1. AuPbAs in P3m1: SevenNet-l3i5 (machine-learned potential) G_H 6.44 GPa, E_VRH 18.57 GPa, C11 78.46 GPa, C12 49.92 GPa, C13 44.77 GPa, C33 53.74 GPa
2. Al7PAs4Sb2 in R3m: r2SCAN direction-averaged hole mass m_h (harmonic mean) 0.280 mₑ
3. TiAu2 in I4/mmm, biaxially strained by +1.2% in the (100) plane: PBEsol (remark: without LO-TO splitting) maximum zone-center phonon frequency (no LO-TO splitting) 220 cm-1
4. TiSi in Cmcm: OFR2 V/N 14.6 A^3/atom
5. BeHg3Te4 in I-42m: r2SCANh computed band gap 0.89 eV
6. VFeF6 in R-3: MACE-MPA-0 (machine-learned potential) G_H 24.41 GPa, E_VRH 56.46 GPa, C11 61.93 GPa, C12 -8.94 GPa, C13 17.17 GPa, C33 89.68 GPa
7. WTiSe3Te in P3m1, -4.5% biaxial strain in the (0001) plane, other dimensions held: r2SCAN-L density of states within about 0.4 eV of the Fermi energy 0.433 states/eV per atom
8. ordered SrAgP0.5As0.5 in P-6m2, at p = 1 GPa: HSE06 (remark: without LO-TO splitting) maximum zone-center phonon frequency (no LO-TO splitting) 225 cm-1
9. MnC2 in P6/mmm, lattice fixed to that of MnB2: PBEsol net magnetic moment μ 0.00 μB/atom
10. Al3PAs2 in P3m1, uniaxial [1-100] strain of +1%: r2SCAN-L computed band gap 1.62 eV
11. InAlPAs in Pmm2, -1.5% uniaxial strain along [001]: M05 computed band gap 2.51 eV
12. TaNb5N6 in R32: OFR2 density of states within about 0.4 eV of the Fermi energy 0.130 states/eV per atom
13. MoRh2 in Cmcm: PBEsol wavenumber of the lowest-lying optical phonon at the Brillouin zone centre (negative if imaginary) 119.0 cm-1
14. AlB in R-3m: HSE06 computed band gap 0.00 eV
15. BaCaO2 in P63/mmc: HSE06 computed minimum direct energy gap 4.562 eV, direction-averaged hole mass m_h (harmonic mean) 0.838 mₑ, G_H 48.37 GPa, E_VRH 123.2 GPa, C11 153.7 GPa, C12 65.63 GPa
16. WS3 in P4/ncc: TM (remark: doubtful: it includes the strain energy of another functional's geometry) formation energy from the elements -0.29 eV per atom
17. ordered Sc0.8In0.2N in I4/m: LDA direction-averaged hole mass m_h (harmonic mean) 0.436 mₑ
18. MgZr2Rh in P4mm, +1.5% uniaxial strain along [110], other dimensions held: optB88-vdW computed band gap 0.00 eV
19. 3R-WS2, uniaxial [1-100] strain of -1.6%: rVV10 wavenumber of the lowest-lying optical phonon at the Brillouin zone centre (negative if imaginary) 280.5 cm-1
20. ordered Sn0.25Ge0.25Si0.5O2 in P2/m: PET-OMAD-S+D3(BJ) (machine-learned potential) (remark: without LO-TO splitting) maximum zone-center phonon frequency (no LO-TO splitting) 911 cm-1
21. Au4Ag3 in I4/mmm: EAM (force field) wavenumber of the lowest-lying optical phonon at the Brillouin zone centre (negative if imaginary) 33.81 cm-1
22. BaSrNi2O6 in Fm-3m: TM maximum local spin moment 0.540 μB
23. CsYSSe in R3m: PET-OMAD-S (machine-learned potential) (remark: without LO-TO splitting) maximum zone-center phonon frequency (no LO-TO splitting) 251 cm-1
24. La3Ga2 in I4/mmm: MACE-MPA-0 (machine-learned potential) (remark: doubtful: it relaxed to a cell whose proportions differ from the given one's by over 8%) C44 24.94 GPa, polycrystalline Poisson's ratio ν (Hill average) 0.320, longitudinal sound velocity v_l (polycrystalline) 3.217 km/s, speed of sound (shear waves, polycrystal) 1.655 km/s, Θ_D (elastic) 179.8 K
25. YAu3P in P4mm: HSE06 density of states within about 0.2 eV of the Fermi energy 0.282 states/eV per atom
26. HfZr3CN3 in Pm-3m: PBEsol formation energy from the elements -1.70 eV per atom
27. CdBeZn2S4 in P3m1: PBEsol+D3(BJ) computed band gap 1.84 eV
28. TiNBr in R-3m: r2SCAN+D3(BJ) wavenumber of the lowest-lying optical phonon at the Brillouin zone centre (negative if imaginary) 85.00 cm-1
29. Cd2HgSSe2 in P3m1: PBEsol bulk modulus B 54 GPa
30. CoNiAgIr in Pmm2, uniaxial [010] strain of -0.5%: HSE06 net magnetic moment μ 1.05 μB/atom
31. SrGa4O7 in C2/c, +1.5% uniaxial strain along [010]: PBEsol static k value 11.6
32. YHCl2 in P6_3/mmc: HSE06+D3(BJ) computed band gap 5.34 eV